DFT results

* amorphous Si$_3$N$_4$ with 4.3 NH$_2$/nm² and 4.3 NH/nm², band of the symmetric N-H stretch of weakly hydrogen-bonded NH2 bonded to Si (one mode per cell) at the reacting site before the step N-H* + HfCl4 → N-HfCl3* + HCl, simulation cell of 1.2 nm²: r2SCAN+rVV10 (remark: such values missed their lab check in r2SCAN+rVV10; one small patch, and a learned potential made the glass; rough for a hydrogen-bonded group) band position with Morse anharmonic correction 3282 cm⁻¹
* amorphous InGaZnO$_4$ surface model (OH coverage = 6.9 nm⁻²), band of the O-H stretch of hydrogen-bonded OH bonded to Ga (one mode per cell) at the reacting site before the step O-HfCl3* + H2O → O-HfCl2(OH)* + HCl (earlier: HfCl4 binds at O-H and loses Cl as HCl), simulation cell of 1.2 nm²: r2SCAN+rVV10 (remark: such values missed their lab check in r2SCAN+rVV10; one small patch, and a learned potential made the glass; other bonds also changed, which the equation doesn't show; rough for a hydrogen-bonded group) band position with Morse anharmonic correction 3448 cm⁻¹
* Ge(100)-(2×1):H,OH (one of each per dimer, OH at the same end of every dimer in a row), band of the O-H stretch of weakly hydrogen-bonded OH bonded to Ge (one mode per cell) at the reacting site after the step O-H* + HfCl4 → O-HfCl3* + HCl, simulation cell of 1.3 nm²: r2SCAN+rVV10 (remark: the product may have lower forms; rough for a hydrogen-bonded group) band position with Morse anharmonic correction 3510 cm⁻¹
* α-cristobalite SiO2(101) with 4.9 single silanols per nm², band of the O-H stretch of weakly hydrogen-bonded OH bonded to Si (the lower in wavenumber of 2 such; 3 modes per cell) at the reacting site before the step O-H* + Si(nPr)(OMe)3 → O-Si(nPr)(OMe)2* + MeOH, 1.6 nm² cell: r2SCAN+rVV10 (remark: such values missed their lab check in r2SCAN+rVV10; rough for a hydrogen-bonded group) band position with Morse anharmonic correction 3499 cm⁻¹
* hydroxylated α-Al2O3(0001), with 15.3 bridging OH per nm², band of the O-H stretch of weakly hydrogen-bonded OH bonded to two Al and Hf (2 modes per cell) at the reacting site before the step O-H* + (O)2HfCl2* → (O)3HfCl* + HCl (earlier: HfCl4 binds at O-H and loses Cl as HCl, then the grafted group loses Cl as HCl to another O-H), 1.4 nm² cell: r2SCAN+rVV10 (remark: such values missed their lab check in r2SCAN+rVV10; rough for a hydrogen-bonded group) band position with Morse anharmonic correction 3478 cm⁻¹
* zinc-blende ZnS(110) with 1 ML of H$_2$S (one per surface Zn), one-third dissociated into SH and H, band of the S-H stretch of hydrogen-bonded SH2 bonded to Zn (the lower in wavenumber of 2 such; one mode per cell) at the reacting site before the step S-H* + MoO2Cl2 → S-MoO2Cl* + HCl, simulation cell of 1.2 nm²: r2SCAN+rVV10 (remark: rough for a hydrogen-bonded group) band position with Morse anharmonic correction 1983 cm⁻¹
* aminated monoclinic-phase HfO$_2$(001) surface with 3.8 nm⁻² bridging NH$_2$ plus 3.8 nm⁻² bridging OH, band of the antisymmetric N-H stretch of weakly hydrogen-bonded NH2 bonded to two Hf (2 modes per cell) at the reacting site after the step N-H* + HfCl4 → N-HfCl3* + HCl, simulation cell of 1.1 nm²: r2SCAN+rVV10 (remark: such values missed their lab check in r2SCAN+rVV10; the product may have lower forms; rough for a hydrogen-bonded group) band position with Morse anharmonic correction 3367 cm⁻¹
* AlN(10-10) with 1 ML OH atop surface Al and 1 ML H atop surface N (one per site), band of the O-H stretch of weakly hydrogen-bonded OH bonded to Al (3 modes per cell) at the reacting site before the step O-H* + Hf(NMe2)4 → O-Hf(NMe2)3* + HNMe2, simulation cell of 0.9 nm²: r2SCAN+rVV10 (remark: rough for a hydrogen-bonded group) band position with Morse anharmonic correction 3559 cm⁻¹